Crystal, Symmetry, System, Method, Result, experiment
BePZr, P63/mmc, treated as non-magnetic, DFT (r2SCAN), density 5.30 g cm⁻³; atomisation energy per atom 5.18 eV atom⁻¹; DOS at EF 0.47 per eV per atom, -
Al2HgS4, I-4, -, DFT (r2SCAN), density 3.99 g cm⁻³; ΔE vs. competing phases -32 meV atom⁻¹; atomisation energy per atom 3.77 eV atom⁻¹, "density 4.11 g/cm³ (tetragonal, chalcopyrite type, X-ray density)"